| formula | theory | remark | log₁₀ of the forward rate constant kf (s⁻¹) at 200 °C | log₁₀ of the forward rate constant kf (s⁻¹) at 300 °C | log₁₀ of the forward rate constant kf (s⁻¹) at 400 °C | log₁₀(k_−1/s⁻¹), reverse step, per site with θ = 1 for each reacting adsorbate, T = 300 °C | reactive sticking coefficient at 300 °C (log10) |
|---|---|---|---|---|---|---|---|
| surface reaction CH3CH2CH3* → CH3CH2CH2* + H* over θ-CuAl2(101) (Al/Cu termination) | harmonic transition-state theory on rev-vdW-DF2 | this method missed its lab check on barriers | -3.6 | -0.9 | 0.9 | 0.8 | -13.7 |